DFT results

r2SCAN+rVV10 predicts that an O atom (in O3Ru; bonded to Ru) of reacted RuO4 (split into O2Ru (on Ge and Si), O (on Si) and O (on Ge and Si)) on Si0.5Ge0.5(100), with OH on each dimer's Si and H on its Ge, on alternate sides of the row (coverage 0.82 per nm²) (remark: one random arrangement of the alloy; other products may be lower) has a bond length O-Ru of 1.65 Å and a height above the adsorbate-free surface's top heavy atom of 1.2 Å.